## AuCu3-type YSn3 [Pm-3m], on the lattice of YIn3
MACE-MPA-0 (machine-learned potential) results
shear modulus (Hill average): 19.24 GPa
Young's modulus (Hill average): 53.49 GPa
elastic constant C11: 92.30 GPa
elastic constant C12: 75.30 GPa
elastic constant C44: 32.95 GPa
Poisson's ratio (Hill average): 0.390